formula, space group, functional, result
La₄PdGe, "Pmmn, #59", DFT-r2SCAN, density of states at the Fermi level 0.95 per eV per atom
Li3MgHg2, P-3m1, DFT-r2SCAN, principal EFG component Vzz at the Mg site 0.22 ×10²¹ V/m²; asymmetry parameter of the electric field gradient at Mg 0.00; absolute value of the nuclear quadrupole coupling constant of magnesium 1.07 MHz; highest nuclear quadrupole resonance frequency of magnesium 0.322 MHz
C₁₀H₉NO₄, "P-1, #2", r²SCAN+rVV10, linear pressure coefficient of Eg -131 meV/GPa; calculated band-gap deformation potential dE_g/d ln V 1.77 eV; calculated logarithmic volume derivative of the minimum direct bandgap 1.61 eV; B 13.4 GPa
Ca₄BiAsN, "Cmcm, #63", r²SCAN+rVV10, unscreened free-carrier plasma energy ħω_p 2.44 eV; lowest of the three principal unscreened plasma energies 2.07 eV; position of the lowest plasmon resonance 1.58 eV; extent of the optically clear region above the plasmon energy 1.10 eV; absorptance averaged over the solar spectrum in the opaque limit 68 %; visible transmittance T_vis at a film thickness of 10 nm 92 %